- Mn₈CN (Fm3̄m, cubic): MACE-MPA-0 (machine-learned potential) heat of formation -0.14 eV/atom
- LaTe₂S (Cmcm, orthorhombic), nanosheet, 1-layer: r²SCAN+D4 (remark: doubtful: it includes the strain energy of another functional's geometry) heat of formation -1.47 eV/atom
- Sc₅GeSe₅ (C2/m, monoclinic): SG4 (remark: doubtful: it includes the strain energy of another functional's geometry) heat of formation -1.58 eV/atom
- NaAlSe₂ (I4/mcm, tetragonal): PBEsol heat of formation -1.01 eV/atom
- Pb2HfZrO6 (R-3): LDA (remark: doubtful: it includes the strain energy of another functional's geometry) heat of formation -2.83 eV/atom
- CaZnAl (Imm2, orthorhombic): PBEsol heat of formation -0.31 eV/atom
- Ti₂NbB₄ (Immm, orthorhombic): r2SCAN heat of formation -0.95 eV/atom
- KNaLiAu₃P₂ (R3m, rhombohedral): SevenNet-0+D3(BJ) (machine-learned potential) heat of formation -0.41 eV/atom
- SrAsH (P2₁/m, monoclinic): PBEsol heat of formation -0.74 eV/atom
- Li₂Mg₂BiAs (P4̄m2, tetragonal): PET-OMAD-S (machine-learned potential) heat of formation -0.57 eV/atom
- Ni4In6BiSb (Amm2): SevenNet-0 (machine-learned potential) heat of formation -0.13 eV/atom
- Mg₇In₂Ga₂ (C2/m, monoclinic): PET-OMat-S (machine-learned potential) heat of formation -0.07 eV/atom
- Ge6SnTe8 (R-3), sheet, 1 layer: r²SCAN+rVV10 heat of formation 0.09 eV/atom
- In₂STe₂ (Imm2, orthorhombic): vdW-DF-cx (remark: doubtful: it includes the strain energy of another functional's geometry) heat of formation -0.33 eV/atom
- PtPdTe3S (P3m1), sheet, 1 layer: HSE06+D3(BJ) (remark: doubtful: it includes the strain energy of another functional's geometry) heat of formation -0.22 eV/atom
- Ca₃InGa (Cmcm, orthorhombic): vdW-DF-cx (remark: doubtful: it includes the strain energy of another functional's geometry) heat of formation -0.43 eV/atom
- reidite (ZrSiO₄): MACE-MPA-0 (machine-learned potential) heat of formation -3.20 eV/atom [lab value: ZrSiO4 (zircon, I41/amd): formation enthalpy -2033.4 kJ/mol, or -3.5125 eV/atom]
- HoPtSi (Pnma): MACE-MPA-0 (machine-learned potential) heat of formation -1.21 eV/atom
- ScAgGe (P6̄m2, hexagonal): vdW-DF-cx (remark: doubtful: it includes the strain energy of another functional's geometry) heat of formation -0.50 eV/atom
- TiMo6 (Fmmm): PET-OMat-S (machine-learned potential) heat of formation -0.04 eV/atom
- Ni₃Cu₂Al (P3̄m1, trigonal): HSE06 (remark: doubtful: it includes the strain energy of another functional's geometry) heat of formation -0.20 eV/atom
- ScTi₂NbC₄ (Imma, orthorhombic): r²SCAN+rVV10 heat of formation -0.91 eV/atom
- LaCe₂In₂ (Imm2, orthorhombic): PET-OMat-S (machine-learned potential) heat of formation -0.31 eV/atom
- BaCuCrTe₃ (P2₁/m, monoclinic): MACE-MPA-0 (machine-learned potential) heat of formation -0.69 eV/atom
- Mg4IrPdGe2 (P-6m2): r²SCAN+D3(BJ)-ATM heat of formation -0.50 eV/atom
- ZrHf₂Ta₂Co (I4̄m2, tetragonal): HSE06 (remark: doubtful: it includes the strain energy of another functional's geometry) heat of formation 0.00 eV/atom
- TaRuSi (P2₁/m, monoclinic): vdW-DF2 (remark: doubtful: it includes the strain energy of another functional's geometry) heat of formation -0.34 eV/atom
- Pb₄CdS₅ (I4/m, tetragonal): MS-PBEl (remark: doubtful: it includes the strain energy of another functional's geometry) heat of formation -0.44 eV/atom
- Hf₃Pd₅ (P4/mmm, tetragonal): PBEsol heat of formation -0.79 eV/atom
- Mg₂VI₆ (C2/m, monoclinic), nanosheet, 1-layer: HSE06+D3(BJ) (remark: doubtful: it includes the strain energy of another functional's geometry) heat of formation -1.37 eV/atom
- NbCo3Al2 (P4/mmm): PBEsol heat of formation -0.46 eV/atom
- CsNa₂H₂F (Immm, orthorhombic): HSE06 heat of formation -1.05 eV/atom